Simulation summary

## wurtzite gallium nitride (P6<sub>3</sub>mc, hexagonal), W dopant on a Ga site (WGa), charge +2, spin 1/2, about Cs symmetry, nucleus: Ga with 4 N at 1.93 to 2.03 Å, 3.28 Å from the atom with the most spin
r²SCAN on HSE06 geometries results
remark: the isotropic part lacks core polarization; in a test radical the isotropic part was over 25% off the all-electron value
Fermi contact term for ⁶⁹Ga: 126 MHz
b(⁶⁹Ga) (axial hf term, A∥ = a + 2b): 7.17 MHz

## β-Ga2O3 (C2/m), Li on Ga's site, charge -1, spin 1/2, on the Ga site with 4 O at a mean 1.84 Å, about Cs symmetry, nucleus: Ga with 4 O at 1.83 to 1.86 Å, 4.27 Å from the atom with the most spin
PBEsol on HSE06 geometries results
remark: the isotropic part lacks core polarization
Fermi contact term for ⁶⁹Ga: -5.31 MHz
b(⁶⁹Ga) (axial hf term, A∥ = a + 2b): 0.21 MHz